Calculated properties

| compound | space group | case | method | lattice strain perpendicular to the (110) planes [%] |
|---|---|---|---|---|
| Ni₈B₃C | P422, tetragonal | -1.2% biaxial strain in the (110) plane | r2SCAN | 1.034 |
| ZrAl3-type Pd3In | I4/mmm | -1.5% biaxial strain in the (110) plane | r2SCAN | 1.861 |